Computed values

wurtzite ZnO with Be on 25% of the cation sites, stress-free, one quasi-random Zn36Be12O48 cell
functional: PBEsol
remark: the same calculation in r2SCAN+rVV10 missed its lab check
ε∞ perpendicular to c: 4.31
electronic dielectric constant along [0001]: 4.41

wurtzite AlN with 33.3% Y on the cation sublattice, (0001) film at 0% biaxial strain, one quasi-random Al32Y16N48 cell
functional: r²SCAN
remark: the same calculation in r2SCAN+rVV10 missed its lab check
ε∞ perpendicular to c: 5.15
electronic dielectric constant along [0001]: 5.22